## In₂N₅Sc₃ (R3̄m, rhombohedral)
PET-OMAD-S+D3(BJ) (machine-learned potential) results
C44: 117.1 GPa

## HgMgO₂ (P3m1, trigonal)
PBEsol results
C44: 9.18 GPa
Poisson's ratio (Hill): 0.422
polycrystalline longitudinal sound velocity: 4.036 km s⁻¹

## CaZnO2 (P-4m2)
SevenNet-l3i5 (machine-learned potential) results
C44: 31.64 GPa
Poisson's ratio (Hill): 0.384
polycrystalline longitudinal sound velocity: 5.789 km s⁻¹
isotropic aggregate V_S: 2.512 km s⁻¹
elastic-constant Debye temperature T_D: 342.8 K

## Al₂C₄Ta₃Ti₃ (P3m1, trigonal)
MACE-MPA-0 (machine-learned potential) results
C44: 139.9 GPa

## C₅Si₃Ti₂ (R3m, rhombohedral)
PET-MAD-S 1.6 (machine-learned potential) results
C44: 73.86 GPa
Poisson's ratio (Hill): 0.259
polycrystalline longitudinal sound velocity: 9.711 km s⁻¹
isotropic aggregate V_S: 5.537 km s⁻¹
elastic-constant Debye temperature T_D: 813.4 K

## LiBiTi2O6 (P4/mmm)
MACE-MPA-0 (machine-learned potential) results
C44: 60.98 GPa
Poisson's ratio (Hill): 0.308
polycrystalline longitudinal sound velocity: 6.824 km s⁻¹
isotropic aggregate V_S: 3.593 km s⁻¹
elastic-constant Debye temperature T_D: 525.6 K

## BiCdFSr (P4/nmm, tetragonal)
SevenNet-l3i5 (machine-learned potential) results
remark: doubtful: it relaxed to a cell whose proportions differ from the given one's by over 8%
C44: 1.20 GPa

## CuAu-type NiPt
EAM (force field) results
C44: 87.46 GPa
Poisson's ratio (Hill): 0.378
polycrystalline longitudinal sound velocity: 4.171 km s⁻¹
isotropic aggregate V_S: 1.849 km s⁻¹
elastic-constant Debye temperature T_D: 267.0 K